KMnMo2O8 (P-1)
functional: r²SCAN+U shifted to the HSE06 gap
n(0): 1.90
ion-clamped dielectric constant: 3.63
optical constant n at 589 nm: 1.96
birefringence Δn at long wavelengths: 0.058
birefringence at 589 nm: 0.068
V_d: 23

Ca2Ni4GaSn3 (P-4m2)
functional: r2SCAN
interband imaginary permittivity ε″ at 0.5 eV: 81
interband imaginary permittivity ε″ at 0.75 eV: 40
interband imaginary permittivity ε″ at 1 eV: 25
interband imaginary permittivity ε″ at 1.25 eV: 17
interband imaginary permittivity ε″ at 1.5 eV: 14
interband imaginary permittivity ε″ at 2 eV: 11

AlCdSbS (R3m)
functional: r²SCAN+rVV10
modulus of rigidity (G): 24.4 GPa
modulus of elasticity: 64.1 GPa
Poisson's ratio ν: 0.31
density: 4.51 g/cm^3
bulk modulus under hydrostatic loading: 57.5 GPa
universal elastic anisotropy (A_U): 0.86

CdRbCs2H5 (I4/mcm)
functional: r²SCAN shifted to the HSE06 gap
refractive index perpendicular to the c axis at 589 nm: 1.78
RI at 589 nm (along c): 1.80

Zn4MoTa (F-43m)
functional: r2SCAN
average net Bader charge per Ta atom: 0.88 e
average net Bader charge per Mo atom: 0.06 e
average net Bader charge per Zn atom: -0.23 e

Ga5Mn2Nb (I4/mmm)
functional: r2SCAN
net magnetization: 0.71 Bohr magnetons per atom

PtO4 (C2/m)
functional: r²SCAN+rVV10
NN O–O separation: 1.20 Å
d_NN(Pt–O): 2.03 Å

Np2Sr3BaN6 (C2/m)
functional: r2SCAN
splitting between the top valence band and the next same-spin band: 0.34 eV

YLaS2 (R3m)
functional: r2SCAN
N(E_F): 0.23 per eV per atom

PtPdSe4 (P2/m)
functional: r²SCAN+rVV10
volume-specific absorption cross-section σ_abs/V of a small sphere in H₂O (400–700 nm): 13 μm²/μm³
volume-specific absorption cross-section σ_abs/V of a small sphere in H₂O (700–1350 nm): 4.4 μm²/μm³

Sc2Te2S2O13 (P-1)
functional: r2SCAN
d_NN(S–O): 1.46 Å
d_NN(Te–O): 1.82 Å
d_NN(Sc–O): 1.94 Å

Sn2Ti6N (Fm-3m)
functional: r2SCAN
intensity reflection coefficient at 450 nm: 48 %
intensity reflection coefficient at 550 nm: 51 %
intensity reflection coefficient at 633 nm: 54 %
intensity reflection coefficient at 650 nm: 54 %

Cd3Rh2Mg3 (P-62m)
functional: r2SCAN
interband imaginary permittivity ε″ at 3 eV: 16
interband imaginary permittivity ε″ at 5 eV: 3.6

Nb6RhPd (Pm-3)
functional: r2SCAN
NN Nb–Nb separation: 2.56 Å
d_NN(Nb–Rh): 2.88 Å
d_NN(Nb–Pd): 2.89 Å

NiZr4N2 (Cmcm)
functional: r2SCAN
Zr 4d partial density of states at the Fermi level per eV per Zr atom: 0.70
Ni 3d partial density of states at the Fermi level per eV per Ni atom: 0.72
N 2p partial density of states at the Fermi level per eV per N atom: 0.10

Pd(NH3)4Cl2·4NH3 (P21/c)
functional: r²SCAN+rVV10 shifted to the HSE06 gap
refractive index for 589 nm light polarised at an angle of 4° to the a-axis: 1.58
refractive index n_b at 589 nm: 1.59
index of refraction at 589 nm almost perpendicular to the ab-plane: 1.60

Nb3HfMg4N8 (R-3m)
functional: r2SCAN
N(E_F): 0.25 per eV per atom

Cs2ClF (R-3m)
functional: r²SCAN+rVV10
d_NN(Cs–F): 3.03 Å
d_NN(Cs–Cl): 3.40 Å

WCa3O6 (C2/m)
functional: r2SCAN
d_NN(W–O): 1.92 Å
d_NN(Ca–O): 2.26 Å

Au3Cu12Pd (P4/mmm)
functional: r2SCAN
Pd 4d partial density of states at the Fermi level per eV per Pd atom: 0.14
Cu 3d partial density of states at the Fermi level per eV per Cu atom: 0.077
Au 5d partial density of states at the Fermi level per eV per Au atom: 0.059

Ga2TeSeS (Cc)
functional: r²SCAN+rVV10
d_NN(Ga–S): 2.35 Å
d_NN(Ga–Se): 2.44 Å
d_NN(Ga–Te): 2.52 Å

ZrSc3As4 (Cmmm)
functional: r2SCAN
ΔH_f: -1.54 eV per atom

IrRu2Zr3 (P4/mmm)
functional: r2SCAN
volume-specific absorption cross-section σ_abs/V of a small sphere in H₂O (400–700 nm): 12 μm²/μm³
volume-specific absorption cross-section σ_abs/V of a small sphere in H₂O (700–1350 nm): 5.5 μm²/μm³

Mo2WNb (Immm)
functional: r2SCAN
width of the photon-energy range with hyperbolic dispersion: 0.00 eV
avg. Im ε_inter for λ from 800 to 2500 nm: 33

InMnSr2Te5 (Cmc21)
functional: r²SCAN+rVV10
net magnetization: 0.45 Bohr magnetons per atom

PtMg2Si2 (P4/mbm)
functional: r2SCAN
ε_1 at 633 nm: 7.7
imaginary relative permittivity (2nk) at 633 nm: 17

Ag5Rh2F12 (C2/m)
functional: r2SCAN
convex hull distance ΔE_hull: 56 meV atom⁻¹
cohesion energy: 3.33 eV per atom
density: 5.85 g/cm^3

Zn2PtBaGe (I4mm)
functional: r2SCAN
mean atoms-in-molecules (AIM) basin volume for Ba: 24.5 Å^3
mean atoms-in-molecules (AIM) basin volume for Pt: 26.7 Å^3
mean atoms-in-molecules (AIM) basin volume for Zn: 15.8 Å^3
mean atoms-in-molecules (AIM) basin volume for Ge: 22.9 Å^3

MgAs2F12 (P-1)
functional: r²SCAN+rVV10
modulus of rigidity (G): 20.4 GPa
modulus of elasticity: 48.8 GPa
Poisson's ratio ν: 0.20
density: 3.80 g/cm^3
bulk modulus under hydrostatic loading: 24.8 GPa
universal elastic anisotropy (A_U): 0.68

CaZn2B2O6 (P-3)
functional: r²SCAN+rVV10
average volume per atom: 11.7 Å^3/atom

Al3ZnZr3 (C2/m)
functional: r2SCAN
stiffness coefficient c44: 119 GPa
stiffness coefficient c55: 72.4 GPa
stiffness coefficient c66: 81.2 GPa
stiffness coefficient c15: 0.5 GPa
stiffness coefficient c25: 7.9 GPa
stiffness coefficient c35: -3.7 GPa

Cu2ScSr (P4/mmm)
functional: r2SCAN
interband imaginary permittivity ε″ at 0.5 eV: 59
interband imaginary permittivity ε″ at 0.75 eV: 40
interband imaginary permittivity ε″ at 1 eV: 16
interband imaginary permittivity ε″ at 1.25 eV: 13
interband imaginary permittivity ε″ at 1.5 eV: 7.7
interband imaginary permittivity ε″ at 2 eV: 10